vdW-DF2 run on RbCrCl3 (space group C2/c), (100) surface, 12.0 Å film (remark: not the ground state) finished: magnetic moment = 0.80 μB per atom
DFT-r2SCAN run on Ir₆MnTi₅ (space group P2/m, monoclinic) (remark: not the ground state) finished: magnetic moment = 0.33 μB per atom
SOGGA run on ILaNiO₆(112̄0) surface (space group P312, trigonal), 7.8 Å film finished: magnetic moment = 0.07 μB per atom
DFT-HSE06 run on LiNbO3-type LiO₃U(112̄0) surface, 5.4 Å film finished: magnetic moment = 0.20 μB per atom
DFT-HSE06 run on CrN₅Nb₄(100) surface (space group I4/m, tetragonal), 6.9 Å film finished: magnetic moment = 0.30 μB per atom
PBEsol+U run on UCrO4 (space group P21/c), (001) surface, 10.7 Å film finished: magnetic moment = 0.67 μB per atom
optB88-vdW run on Rh4Ni (space group C2/m) finished: magnetic moment = 0.09 μB per atom
DFT (LDA) run on Fe₂Ni₅(110) surface (space group C2/c, monoclinic), 8.0 Å film finished: magnetic moment = 1.25 μB per atom
HSE03 run on O₂SnV(112̄0) surface (space group R3̄m, rhombohedral), 9.1 Å film finished: magnetic moment = 0.44 μB per atom
BEEF-vdW run on BaMoF6 (space group R-3m), (11-20) surface, 11.2 Å film (remark: doubtful) finished: magnetic moment = 0.08 μB per atom
TASK run on Cs2PuO2Br4 (space group C2/m) finished: magnetic moment = 0.22 μB per atom
DFT-PBEsol run on MgV4S8 (space group F-43m) finished: magnetic moment = 0.45 μB per atom
DFT-PBEsol run on O₆OsRhSr₂ (space group R3̄, rhombohedral) finished: magnetic moment = 0.27 μB per atom
DFT-r2SCAN run on Fe3As (space group P63/mmc), (0001) surface, 10.5 Å film finished: magnetic moment = 2.06 μB per atom
DFT-PBEsol run on Co₃O₆Rb (space group C2/m, monoclinic) finished: magnetic moment = 0.20 μB per atom
DFT-PBEsol run on AgAl₄Co₂ (space group R3m, rhombohedral) finished: magnetic moment = 0.20 μB per atom
r2SCAN+rVV10 run on CoRh₂(101̄0) surface (space group P3̄m1, trigonal), 9.1 Å film finished: magnetic moment = 0.86 μB per atom
DFT-PBEsol run on Co₂CuNi₂ (space group P3̄m1, trigonal) finished: magnetic moment = 0.86 μB per atom
DFT-PBEsol run on MnPdTe4, (010) film, about 8 Å thick ({11-20} on the underlying hexagonal axes) finished: magnetic moment = 0.52 μB per atom
GAM run on Fe₅GeNi₆, (001) thin film, about 10 Å thick (on the ordered crystal's own axes), with Co for the outermost Fe finished: magnetic moment = 1.29 μB per atom
DFT-r2SCAN run on LaMnFeSi2 (space group I-4m2), (100) surface, 5.9 Å film finished: magnetic moment = 1.14 μB per atom
DFT-PBEsol run on Co₆Ni₆Pd₃Pt (space group Fmm2, orthorhombic) finished: magnetic moment = 1.03 μB per atom
DFT-PBEsol run on Fe₁₀GaSn₅ (space group Immm, orthorhombic) finished: magnetic moment = 1.26 μB per atom
EV93 run on CdCl₆CrTl(112̄0) surface (space group P312, trigonal), 13.0 Å film finished: magnetic moment = 0.33 μB per atom